Computed values

With DFT-PBEsol, we obtain for the (100) surface of FeCo4 [C2/m] (7.1 Å slab) a net spin moment of 1.9 μB per atom.
Calculations on a 2D form of 1T-chromium ditelluride (2 ML) with optB88-vdW yield a net spin moment of 0.8 μB per atom.
Calculations on a slab model of the (10-10) surface of TiCrSb2 (approximately 14 Å thick, with As on the outermost Sb sites) with DFT (LDA) yield a net spin moment of 0.6 μB per atom.
Calculations on the (111) surface of FeCo3 [Pm-3m] (4.0 Å slab) with vdW-DF-cx yield a net spin moment of 2.0 μB per atom.